DFT results

Within r2SCAN, on the structure from HSE06, of the electrons alone, RbTaF6 (Fm-3m, #225) is found to have a r2SCAN refractive index of 1.282 and a birefringence calculated with r²SCAN of 0.000.

Fe2P2O7 (C2/m) was studied in r2SCAN+U, where its E_form equals -2.22 eV atom⁻¹.

Within r2SCAN+rVV10, ZrNI (P4/nmm, #129) is found to have a calculated min. direct gap of 2.14 eV.

NaPrPtSn (F-43m, #216) was studied in HSE06 (remark: 4f levels left out), where its calculated min. direct gap equals 1.46 eV.

In2HfWO8 (P1, #1) was studied in r2SCANh, where its E_form equals -2.45 eV atom⁻¹.

Ag3BiS2Br2 (R-3m, #166) was studied in HSE06, where its calculated min. direct gap equals 1.70 eV.

Within r2SCAN0, CsRb2LuCl6 (Fm-3m, #225) is found to have a calculated min. direct gap of 6.87 eV and a calculated density of 2.95 g/cc.

Cs2TlLuI6 (Fm-3m, #225) was studied in HSEsol, where its calculated electronic band gap equals 3.77 eV.

Within r2SCAN, LiCr2F6 (C2/c, #15) is found to have a calculated density of 3.77 g/cc, an energy above the convex hull of competing phases of 16 meV/atom and a cohesive energy Ec of 4.53 eV atom⁻¹.

Ho2ScInO6 (C2/m, #12) was studied in optB86b-vdW, where its calculated density equals 8.05 g/cc.

Within rev-vdW-DF2, In2ZrBr6 (Fm-3m) is found to have a magnetic moment per atom of 0.00 μB per atom.

Within PBE, YZnTl (P63mc) is found to have a magnetic moment per atom of 0.00 μB per atom.